Calculated properties

| crystal | space group | functional | ρ [g/cm^3] | energy above the lowest-energy combination of other phases [meV per atom] | cohesive energy E$_c$ [eV atom⁻¹] | observed |
|---|---|---|---|---|---|---|
| BeB$_9$O$_{13}$(OH)$_3$ | P1 | r2SCAN meta-GGA | 3.01 | 58 | 6.16 | - |
| BiCrO$_3$ | R3c | r2SCAN+rVV10 | 8.74 | 7 | 4.88 | BiCrO3 (perovskite, C2/c): density = 8.715 g/cm³ (from unit-cell volume) |